Calculated properties

Within r²SCAN+SOC, a neutral missing rhodium atom (v_Rh) in cubic ZnRhSc2 (space group Fm-3m) (32-atom cell, from the pure elements) is found to have a formation energy of 2.7 eV.
the (100) tetragonal ZnHf2 surface (space group I4/mmm) (11.2 Å film) was studied in PBEsol, where its γ_surf equals 2.1 J/m^2.
Within PBEsol, the (11-20) rhombohedral Zn3MgSe3Te surface (space group R3m) (8.2 Å film) is found to have a calculated band-gap energy of 2.0 eV.
Oxygen at the nitrogen position (O_N) in a sheet of AlB2N3 (8.33% O) was studied in TASK, where its electron affinity (EA) equals 1.4 eV.
the (001) tetragonal HgP2 surface (space group P43212) (19.6 Å film) was studied in HSE06, where its electron affinity (EA) equals 3.2 eV.
Within r2SCAN, the (010) orthorhombic Sn6CuLa2 surface (space group Amm2) (8.9 Å film) is found to have a density of states within about 0.2 eV of the Fermi energy of 0.441 states/eV per atom.
Within MACE-MPA-0 (machine-learned potential), rhombohedral Ga3AlAu3CuZr4 (space group R3m) is found to have a bulk modulus B_0 of 105 GPa.
The (100) surface of CrRh3 (space group I4/mmm) (5.6 Å film) was studied in r2SCAN (remark: doubtful: it includes the strain energy of another functional's geometry), where its γ_surf equals 2.4 J/m^2.
Within MS-PBEl, Hf2Ge (space group I4/mcm) (remark: doubtful) is found to have a density of states within about 0.4 eV of the Fermi energy of 0.406 states/eV per atom.
N substituting for O (site 1 of 3) in Rb2NaMnO4 (space group P21/m) (1 in 16) was studied in r2SCAN, where its substitution energy equals 3.7 eV.
Within HSE06, a neutral missing lanthanum atom (v_La) (site 2 of 2) in hexagonal La3CaTe4 (space group P63/mmc) (64-atom cell, from the pure elements) (remark: doubtful: it includes the strain energy of another functional's geometry) is found to have a formation energy of 1.5 eV.
Within PET-OMat-S (machine-learned potential), the (110) cubic CoRuZrSc surface (space group F-43m) (11.2 Å film) is found to have a γ_surf of 1.7 J/m^2.
Within r2SCAN, a neutral tin-on-molybdenum antisite defect (Sn_Mo) in tetragonal Sn5Mo (space group I4/mcm) (24-atom cell) is found to have a mean outward relaxation of the nearest neighbours around the defect of 0.142 Å and a max. displacement of host atoms of 0.167 Å.
The (11-20) surface of K3LaBr6 (space group R-3) (4.1 Å film) was studied in SOGGA (remark: doubtful: it includes the strain energy of another functional's geometry), where its γ_surf equals 0.2 J/m^2.
the (10-11) rhombohedral ZnAu4 surface (space group R-3m) (7.5 Å film) was studied in HSE06 (remark: doubtful: it includes the strain energy of another functional's geometry), where its γ_surf equals 0.9 J/m^2.
A two-dimensional structure of rhombohedral PtSnHfSe6 (space group R3) (3 layers) was studied in r²SCAN+D3(BJ), where its electron affinity (EA) equals 4.9 eV.